reaction BH3* + I* → BH2* + HI* on the Mo(110) surface; r2SCAN+rVV10//rev-vdW-DF2 (remark: not checked against measurements); reaction energy for separately adsorbed reactants and products 2.37 eV
F-covered Ir(111) (1.0 F atoms per nm² on the terrace), etch step *Ir + *F → IrF(g) (the Ir is an adatom, and takes F from the terrace), 1.02 nm² surface cell; RPBE//r2SCAN+rVV10 (remark: not checked against measurements; another form of the site takes a further ligand with no barrier; its electronic state is in doubt); energy change of the surface reaction up to the adsorbed products, without desorption -0.08 eV; ΔEr to the lowest-energy adsorbed product found -1.54 eV